Computed values

Crystal & System & Theory & Remark & Result \\
\hline
baddeleyite-type hafnium oxide & strontium-for-hafnium substitution (Sr_Hf), net spin 0 μB at charge 0 and 1 μB at charge -1, in a metastable form at charge -1 & DD-r2SCAN & one charge is never the lowest (negative U); such values missed their lab check & vertical emission energy for radiative electron capture at charge state 0 0.31 eV \\
wurtzite GaN doped with 16.7% La on the cation sites & (0001) film at -1% biaxial strain, one quasi-random Ga40La8N48 cell & r2SCAN+rVV10 & - & mean Bader charge on Ga atoms 1.63 e; mean Bader charge on La atoms 1.84 e; mean Bader charge on N atoms -1.67 e \\